DFT results

formula, symmetry, case, method, remark, result
In₃AlAs₄, P4̄3m, "tantalum atom occupying an indium lattice site (Ta(In)), alloy with ordered site occupancies", G₀W₀@r2SCAN + r2SCAN+rVV10 relaxation energies, "spin-orbit coupling matters here, and is left out; less sure for a partly filled d or f shell; not converged with the cell's size; not checked against measurements", (+2/+1) charge transition level above the VBM 0.56 eV
silicon, Fd3̄m, "ordered alloy formed by replacing 1 out of every 8 Si atoms with As, P4̄3m Si₇As cell, zero net charge, (111)[112̄] shear deformation with all other strains free to relax", r2SCAN meta-GGA, -, normal strain εn across the shear plane at γ = 21% 1.4 %; normal strain εn across the shear plane at γ = 24.5% 1.2 %; normal strain εn across the shear plane at γ = 28% 1.0 %; normal strain εn across the shear plane at γ = 31.5% 0.6 %; normal strain εn across the shear plane at γ = 35% 0.2 %; normal strain εn across the shear plane at γ = 38.5% -0.2 %
InGaZnO4, P2/m, "Mg on Zn's site next to W on In's site, Ga and Zn ordered in rows, charge +3, on the In site with 6 O at 2.15 to 2.21 Å, atom: Mg with 5 O at 1.95 to 2.12 Å, part of the defect", r2SCAN ΔSCF, "such values missed their lab check, which had only other elements; the frozen core may make Mg's shifts 10 to 20% too large", "ΔEB(Mg 2p) relative to Mg_Zn (q = 0) 0.91 eV; initial-state term of ΔEB(Mg 2p) (reference: Mg on the Zn site, defect charge 0) 0.91 eV; Mg 2p XPS shift due to final-state effects (referenced to magnesium substituting for zinc in the 0 charge state) 0.00 eV"
the gas-phase dissociation IrCp(C2H4)2 → IrCp(C2H4) + C2H4, -, -, B2GP-PLYP-D3(BJ)//ωB97X-D3(BJ), not checked against measurements, D_0 2.28 eV
attack of H₃PO₄(aq) that breaks the Si–N bond of Si(NH₂)₂(OH)-NHSiH₃ (a cluster representing silicon nitride), -, "explicit solvation by 3 further H2O, 1 mol dm⁻³ etchant, by an associative mechanism", ωB97M-V/SMD//B3LYP-D4, this method missed its lab check, "reactant-complex free energy at 25 °C, referenced to the free reactants -12.8 kJ/mol; ΔG_TS1 vs. isolated reactants (Si–O bond making plus 3 H transfers, T = 25 °C) 9.0 kJ/mol; free-energy difference at 25 °C (first intermediate, an adduct, minus separated reactants) -39.3 kJ/mol; Gibbs free energy of the second transition state (H transfer) relative to the separated reactants at 25 °C -1.3 kJ/mol; ΔG of the second intermediate vs. separated reactants (adduct, 25 °C) -42.9 kJ/mol; Gibbs free energy of TS3 (Si-N bond cleavage) relative to the separated reactants at 25 °C -25.0 kJ/mol"
F on O's site in amorphous In-Ga-Zn oxide (In:Ga:Zn = 1:3:2), -, "at an O site originally bonded to Ga at 1.86 Å, Ga at 1.87 Å, Ga at 2.19 Å, In at 2.30 Å", HSE06 hybrid DFT, "a learned potential made the glass; not checked against measurements; one site in one model; the ion has left its site, so it's more like an interstitial near a neutral vacancy", (+1/-1) charge transition level below the CBM -0.18 eV
monoclinic zirconia, P2₁/c, "sulfur atom occupying an oxygen lattice site (S(O)), 3-coordinate O site, mean O–Zr bond length 2.09 Å, spin-only moments 0 μB (charge +4) and 1 μB (charge +3)", r2SCAN meta-GGA, it has rearranged away from the named sites; one charge is never the lowest (negative U); one vibration describes it poorly; such values missed their lab check, "Huang–Rhys factor in charge state +4, starting from the geometry of charge state +3 32; effective phonon energy ħΩ in charge state +4, along the +4/+3 configuration coordinate 65 meV; Huang–Rhys factor in charge state +3, starting from the geometry of charge state +4 64; effective phonon energy ħΩ in charge state +3, along the +4/+3 configuration coordinate 24 meV; PL band width W(0 K) for electron capture by the +4 state 0.45 eV"
interstitial O near the interface of amorphous Al2O3 on amorphous InGaZnO4, -, "0.5 Å into the amorphous InGaZnO4 from interface 1, bonded to 1 O at charge +2, bonded to 2 Ga + 1 Zn at charge -2", HSE06 hybrid DFT, one site in one model; includes a wider rearrangement of the stack; the defect moves or rebonds away from this site; not converged with the cell's size; this method missed its lab check; includes rebonding, configuration-coordinate difference ΔQ between the 0 and -2 charge states 21.9 amu^½ Å
gas-phase dissociation IrCp(CO)(PF3)⁺ → IrCp(PF3)⁺ + CO, -, -, ωB97M-V//ωB97X-D3(BJ), not checked against measurements; far from the other functionals, reaction energy for dissociation at 0 K 2.43 eV
gaseous SiH2(iBu), -, name: dihydrido(isobutyl)silicon, ωB97M-V without VV10//ωB97X-D3(BJ), -, permanent dipole moment (PDM) 1.04 D
amorphous In-Ga-Zn oxide (In:Ga:Zn = 5:1:3), -, "O atom (bonded to 2 In, 1 Ga and 1 Zn at 1.92 to 2.21 Å), defect-free, quenched sample 4", r2SCAN with semicore states, such values missed their lab check; a learned potential made the glass, nuclear quadrupole coupling constant C_Q of ¹⁷O 1.55 MHz
coherent periodic TiO₂/GeO₂ multilayer in the anatase structure with (001)-oriented layers, -, "1 and 1 cation planes in turn, stress-free, space group I-4m2, the ideal anatase cell's axes a ≤ b, single domain at 0 K and fixed strain", DFT (PBEsol), the same calculation in r2SCAN+rVV10 missed its lab check, average static dielectric constant 17.3; static εr normal to the layers 13.1; zero-frequency relative permittivity along a 19.4; static dielectric constant along b 19.4; static dielectric constant along c 13.1